rev-vdW-DF2 run on the reaction Pt(CH3)3(Cp)* → Pt(CH3)3* + (Cp)* on Si-terminated PtSi(011) (axes b < a < c) precovered with 2.5 H per nm², 1.58 nm² cell (remark: this method missed its lab check on clean surfaces' barriers; the path may rise further; any barrier to entering the layer is left out; only an estimate, as no saddle converged) finished: energy of the transition state relative to the gas-phase reactant = -0.46 eV
optB88-vdW//rev-vdW-DF2 run on reaction Co(acac)3* → Co(CH3C(O)CHC(CH2)O)(acac)2* + H* on Si-terminated CoSi2(111) precovered with 5.4 Cl per nm², 1.49 nm² cell, acac: acetylacetonate (remark: the same calculation in rev-vdW-DF2 missed its lab check on clean surfaces' barriers; any barrier to entering the layer is left out) finished: energy of the transition state relative to the gas-phase reactant = -0.42 eV
RPBE//rev-vdW-DF2 run on dissociation of adsorbed HCOOH into adsorbed CHOH and O on C2H5-precovered Ru(0001) (4.9 C2H5 per nm²), in-plane cell area 1.02 nm² (remark: the layer has a lower arrangement that the search missed; the barrier may be too high, as the path starts above the reactants' lowest state; the search may have missed a lower arrangement of the layer) finished: energy of the transition state relative to the gas-phase reactant = 1.74 eV, energy of the transition state less that on the clean surface, both relative to the gas = 1.03 eV
r2SCAN+rVV10//rev-vdW-DF2 run on dissociation of adsorbed MoOCl4 into adsorbed MoCl4 and O on CO-precovered Mo(110) (10.7 CO per nm²), in-plane cell area 1.12 nm² (remark: the same calculation in rev-vdW-DF2 missed its lab check on clean surfaces' barriers; the layer rearranges into a higher form than its reference, and a lower one may exist; any barrier to entering the layer is left out; only an estimate, as no saddle converged; the top lies below the separated reactants or products) finished: energy of the transition state relative to the gas-phase reactant = -0.86 eV
optB88-vdW//rev-vdW-DF2 run on conversion of adsorbed Rh(acac)(CO)2 into Rh(CH3C(O)CHC(CH2)O)(CO)2* and H* on Rh(111) pre-covered with 11.4 Al atoms nm⁻², 1.57 nm² cell, acac: acetylacetonate (remark: the same calculation in rev-vdW-DF2 missed its lab check on clean surfaces' barriers; the layer has a lower arrangement that the search missed; the surface itself rearranges; the search may have missed a lower arrangement of the layer; further bonds break past the saddle) finished: energy of the transition state relative to the gas-phase reactant = -3.06 eV
RPBE//rev-vdW-DF2 run on splitting of surface-bound Si3H8 into adsorbed SiH3SiH2SiH2 and one hydrogen adatom on the silicon-terminated (112) face of tetragonal MoSi2 precovered with 14.5 fluorine atoms per square nanometer, in-plane cell area 1.24 nm² (remark: the layer has a lower arrangement that the search missed; the barrier may be far too high, as the path may not begin at the reactant's lowest pose; the surface itself rearranges; counts from the reactant's rearranged layer; the top may be too high, as its layer is in a higher form than the reactant's; may include a further rebuilding of the surface) finished: energy of the transition state relative to the gas-phase reactant = 2.49 eV, energy of the transition state less that on the clean surface, both relative to the gas = 1.75 eV
rev-vdW-DF2 run on splitting of surface-bound SiH2Cl2 into adsorbed SiH2Cl and one chlorine adatom on the silicon-terminated (112) face of tetragonal WSi2 precovered with 6.4 bromine atoms per square nanometer, in-plane cell area 1.24 nm² (remark: this method missed its lab check on clean surfaces' barriers; the layer has a lower arrangement that the search missed; the surface itself rearranges) finished: energy of the transition state relative to the gas-phase reactant = 1.51 eV, energy of the transition state less that on the clean surface, both relative to the gas = 1.41 eV
RPBE//rev-vdW-DF2 run on reaction Ni(CH2CHCH2)(Cp)* → Ni(cyclo[CCHCHCHCH])(CH2CHCH2)* + H* on Ni-terminated δ-Ni2Si(100) (axes b < a < c) precovered with 4.8 I per nm², in-plane cell area 1.05 nm² (remark: the layer rearranges into a higher form than its reference, and a lower one may exist) finished: energy of the transition state relative to the gas-phase reactant = 3.56 eV
RPBE//rev-vdW-DF2 run on dissociation of SiHCl3* into SiCl3* and H* on the Si-terminated NbSi2(10-12) surface precovered with 13.7 Si atoms/nm², in-plane cell area 1.53 nm² (remark: the layer has a lower arrangement that the search missed; the surface itself rearranges) finished: energy of the transition state relative to the gas-phase reactant = 1.05 eV
r2SCAN+rVV10//rev-vdW-DF2 run on reaction Ir(acac)3* → Ir(acac)2* + acac* on Ir(111) precovered with 3.7 CO per nm², 1.61 nm² cell, acac: acetylacetonate (remark: the same calculation in rev-vdW-DF2 missed its lab check on clean surfaces' barriers; any barrier to entering the layer is left out; DFT didn't follow the whole path) finished: energy of the transition state relative to the gas-phase reactant = -1.05 eV
rev-vdW-DF2 run on bond scission in SiH3CH3* to give CH3* and SiH3* on Si-terminated TaSi2(10-12) with a pre-existing Br adlayer of 7.9 atoms per nm², in-plane cell area 1.53 nm² (remark: this method missed its lab check on clean surfaces' barriers; the layer has a lower arrangement that the search missed; the surface itself rearranges; the layer rearranges into a higher form than its reference, and a lower one may exist; may include a further rebuilding of the surface) finished: energy of the transition state relative to the gas-phase reactant = 3.64 eV
rev-vdW-DF2 run on Al(CH3)2Cl* → Al(CH3)Cl* + CH3* on the (111) face of Al3Sc, Al/Sc-terminated, with 4.3 N(CH3)2 nm⁻² preadsorbed, in-plane cell area 1.16 nm² (remark: this method missed its lab check on clean surfaces' barriers; the saddle has no imaginary mode on a rigid slab; the layer rearranges into a higher form than its reference, and a lower one may exist) finished: energy of the transition state relative to the gas-phase reactant = 0.87 eV, energy of the transition state less that on the clean surface, both relative to the gas = 1.86 eV
rev-vdW-DF2 run on reaction Ni(EtCp)2* → Ni(cyclo[C(CHCH3)CHCHCHCH])(EtCp)* + H* on Al/Ni-terminated NiAl(110) precovered with 1.8 CH3CH(CH2)CH3 per nm², in-plane cell area 1.64 nm² (remark: this method missed its lab check on clean surfaces' barriers; any barrier to entering the layer is left out) finished: energy of the transition state relative to the gas-phase reactant = -0.39 eV
RPBE//rev-vdW-DF2 run on cleavage of Ta(CH3)3Cl2* into Ta(CH2)(CH3)2Cl2* + H* on an Al3Ta(110) slab terminated by Al and pre-covered by 3.6 CH3CH(CH2)CH3 per nm², in-plane cell area 1.4 nm² (remark: the layer rearranges into a higher form than its reference, and a lower one may exist) finished: energy of the transition state relative to the gas-phase reactant = 3.82 eV
RPBE//rev-vdW-DF2 run on reaction Hf(CH3O)(MeCp)2(CH3)* → Hf(CH3O)(MeCp)2* + CH3* on Si-terminated HfSi(210) (axes b < c < a) finished: energy of the transition state relative to the gas-phase reactant = 0.98 eV
rev-vdW-DF2 run on bond cleavage in Al(CH3)2Cl* yielding Al(CH3)2* and Cl* on the Al/Rh-terminated (110) facet of RhAl decorated with Rh adatoms at 15.8 nm⁻², in-plane cell area 1.01 nm² (remark: this method missed its lab check on clean surfaces' barriers) finished: energy of the transition state relative to the gas-phase reactant = -2.21 eV, energy of the transition state less that on the clean surface, both relative to the gas = -0.67 eV